First-principles data

[r2SCAN] Cu2MgGeSe4 (space group No. 121): density = 4.96 g/cm³, energy relative to competing phases = 18 meV/atom, E_coh per atom = 3.52 eV per atom